compound, space group, method, remark, result
Ca2AlNbO6, "P4/mmm, no. 123", PW91, doubtful: it includes the strain energy of another functional's geometry, energy of formation -2.96 eV per atom
LaBi2FeO6, "R3, no. 146", PBE, -, lattice constant a 5.973 Å; lattice constant c 15.03 Å; density 7.601 g/cm³; mean distance to the nearest neighbour 2.168 Å